1. bulk SnO₂ (P42/mnm) in which Nb substitutes for 6.25 mol% of the Sn (dopant density 1.7×10²¹ cm⁻³), neutral dopants arranged periodically, fixed undoped r2SCAN cell, without spin-orbit interaction: HSE06 on r2SCAN geometries (remark: not checked against measurements) mean energy of the majority-spin Nb d level in the conduction band (above the valence band edge) 5.70 eV, bottom of the majority-spin Nb d level in the conduction band (above the valence band edge) 5.44 eV, top of the majority-spin Nb d level in the conduction band (above the valence band edge) 5.87 eV, filling of the majority-spin Nb d level in the conduction band 0.0 %, share on Nb of the majority-spin Nb d level in the conduction band 70 %